DFT results

HSE06 predicts that a film, in (11-20) orientation, of RbBS2 (~8 Å thick, outermost Rb replaced by Cs) has a CBM depth below vacuum of 0.85 eV. optB86b-vdW predicts that a sheet of Hf2TiSe6 (P-31m) (1 layer) has a CBM depth below vacuum of 5.33 eV.